| formula | symmetry | system | method | remark | final-state energy for CH₄ dissociation onto adjacent sites (r2SCAN) [eV] |
|---|---|---|---|---|---|
| Sm₃Pd₇Ga₄ intermetallic | C2/m | (112)-oriented surface | r2SCAN meta-GGA | on (112), C next to Pd and Sm, H to Pd | 0.31 |
| Chevrel-phase YbMo₆S₈ | - | (11-20)-oriented surface | r2SCAN meta-GGA | on (11−20), C next to Mo, H to S | 1.11 |
| samarium platinum sulfide SmPt₃S₄ | Pm-3n | (211)-oriented surface | r2SCAN meta-GGA | on (211), nearest to Pt | -0.16 |
| A15 Nb3Pt | Pm-3n | (100) surface | r2SCAN meta-GGA | on (100), next to Nb | -0.64 |
| Sc₂CoSn₆ intermetallic | Cmmm | (010)-oriented surface | r2SCAN meta-GGA | on the Sc side of (010), next to Sc | 0.70 |
| Cd5 S4 Te1 | I-4m2 | (100)-oriented surface | r2SCAN meta-GGA | on (100), C next to Cd, H to S | 1.44 |